Calculated properties

- CuCl2 bulk (C2/m), etch reaction CuCl2(s) + 2 CH3CN(g) → CuCl2(CH3CN)2(g): RPBE//r2SCAN+rVV10 (remark: only r2SCAN+rVV10 has a lab check's verdict) ΔE_rxn per atom removed (overall reaction) -0.07 eV
- low-cristobalite SiO2(101) with 4.9 single silanol groups per square nanometre, reaction O-H* + ZrCl4 → O-ZrCl3* + HCl (first ligand exchange), 1.63 nm² supercell: rev-vdW-DF2//r2SCAN+rVV10 (remark: not checked against measurements) adsorption energy prior to reaction, negative for binding -0.94 eV, reaction energy after desorption of the gaseous product, relative to the separated reactants -0.28 eV, energy of reaction from isolated reactants to isolated products, at the best site identified -0.49 eV, product-complex energy relative to the separated reactants (products adsorbed, not yet desorbed) -0.46 eV, product desorption energy 0.18 eV
- monoclinic (P21/c) HfO2 with Ba on 3.12% of the cation sites and compensating vacancies on 1.56% of the O sites, clamped to the polar phase's (111) plane at +2% biaxial strain, in its own lowest orientation, one quasi-random Hf31BaO63 cell: r2SCAN+rVV10 Bader charge of Ba (average) 1.52 e, Bader charge of Hf (average) 2.71 e, Bader charge of O (average) -1.36 e
- isolated neutral Si–V atom pair, zero of energy at infinitely separated atoms, lowest electronic state obtained: scalar-relativistic CCSD(T) (remark: not checked against measurements) V(r = 0.45 Å) 938.7 eV, V(r = 0.5 Å) 697.6 eV, V(r = 0.6 Å) 415.8 eV, V(r = 0.7 Å) 266.9 eV, V(r = 0.8 Å) 173.7 eV, V(r = 0.9 Å) 108.6 eV
- antipolar o-Hf0.5Zr0.5O2 (Pbca) with 18.8% Ga cation substitution compensated by 4.69% vacancies on the O sublattice, zero stress, one Hf13Zr13Ga6O61 special quasirandom structure (SQS): PBEsol (remark: not checked against measurements) calculated band gap E_g (counting any defect levels) 3.52 eV
- Ta in place of one Ru atom 3.9 Å below the stepped Ru(10-15) surface: rev-vdW-DF2 Ta height above the topmost atoms of the clean surface -3.84 Å, Ta displacement from the ideal lattice site 0.05 Å, Ta–Ru NN distance 2.67 Å, q_Bader(Ta) 1.25 e, maximum host-atom displacement Δr_max 0.08 Å
- beta-SiC, C-site Ca: G0W0 from r2SCAN + r2SCAN relaxation energies (remark: not converged with the cell's size; not checked against measurements) (2+/1+) defect level above the top of the valence band 1.59 eV
- polar orthorhombic (Pca21) ZrO2 with Al on 6.25% of the cation sites, Ce on 3.12% of the cation sites and compensating vacancies on 1.56% of the O sites, stress-free, one quasi-random Zr29Al2CeO63 cell, single domain, axis 1 the long one and 3 along the polarization as counted from fluorite: r2SCAN+rVV10 (remark: not checked against measurements) piezoelectric stress constant e33 -1.80 C/m², piezoelectric stress constant e31 -1.34 C/m², piezoelectric stress constant e32 -1.82 C/m², piezoelectric stress constant e15 -0.13 C/m², piezoelectric stress constant e24 0.85 C/m²
- MoB-type WB: r2SCAN + Boltzmann transport with electron-phonon scattering (remark: this method missed its lab check on Hall coefficients for a constant mean free path) ordinary Hall coefficient for B ∥ a and ω_cτ ≪ 1 at 295 K (R_H < 0 for electrons) -1.39 ×10⁻¹⁰ m³/C, 295 K low-field ordinary Hall coefficient (B along c, electrons negative, holes positive) -0.470 ×10⁻¹⁰ m³/C, orientationally averaged weak-field ordinary Hall coefficient at 295 K -1.09 ×10⁻¹⁰ m³/C, phonon-limited Hall mobility at 295 K from direction-averaged transport coefficients 7.4 cm²/Vs
- bare Rh(111) slab, surface Rh atom (bonded to 9 Rh, and to O of the adsorbate; 0.1 Å above the adsorbate-free surface's top heavy atom; one of 2 alike) beside intact adsorbed RuO4, coverage 1.01 × 10¹⁴ cm⁻²: r2SCAN ΔSCF on r2SCAN+rVV10 geometries (remark: its lab check passed, but had no case like this; partly dissociated, with a bond stretched by over 18%; at best metastable, as a reacted form is lower) E_B(Rh 3d5/2) (E_F = 0, calibrated to one experimental line) 307.21 eV, ΔE_B(Rh 3d5/2) relative to the substrate line -0.01 eV, initial-state part of BE(Rh 3d5/2) − BE(substrate Rh 3d5/2) -0.08 eV, ΔBE_final(Rh 3d5/2) vs. substrate peak 0.07 eV
- amorphous MoO3 with 4.1 OH per nm² (a model of molybdenum's native oxide), inhibitor layer of butanethiol (bound by BuSH + OH* → C4H9S* + H2O), 1.46 nm² cell: HSE06-D3(BJ)//r2SCAN+rVV10 (remark: r2SCAN+rVV10 missed its lab check on layers' densities and losses; one patch of a glass that a learned potential made; this layer may not form) coverage-dependent reaction energy per added molecule (0 to 0.7 molecules per nm²) -0.28 eV, coverage-dependent reaction energy per added molecule (0.7 to 1.4 molecules per nm²) -0.41 eV, coverage-dependent reaction energy per added molecule (1.4 to 2 molecules per nm²) -0.33 eV, coverage-dependent reaction energy per added molecule (2 to 2.7 molecules per nm²) -0.15 eV, coverage-dependent reaction energy per added molecule (2.7 to 3.4 molecules per nm²) -0.62 eV
- Ni(CH2CHCH2)2(ads) → Ni(CH2CHCH2)(ads) + CH2CHCH2(ads) on Ni(111): harmonic transition-state theory on RPBE//rev-vdW-DF2 (remark: close to its periodic image, so may depend on the cell's size; it probably has a faster way to split; DFT didn't follow the whole path) log10 of the forward rate constant in s⁻¹ at 200 °C 9.6, log10 of the forward rate constant in s⁻¹ at 300 °C 10.3, log10 of the forward rate constant in s⁻¹ at 400 °C 10.7, log₁₀(k_−1/s⁻¹), reverse step, per site with θ = 1 for each reacting adsorbate, T = 300 °C 4.6, base-10 logarithm of the reactive sticking coefficient at 300 °C -7.0